Calculations on a tetragonal Al₅PtRh₄(110) slab (space group P4/mmm) (film thickness 6.2 Å) with r2SCAN meta-GGA yield a surface energy of 1.89 J/m². Calculations on Sb substituting for Te (site 2 of 8) in MgCd7Te8 (space group R3m) (1 in 24) with HSE06 hybrid DFT (remark: doubtful) yield a calculated widest gap near the Fermi level of 1.302 eV.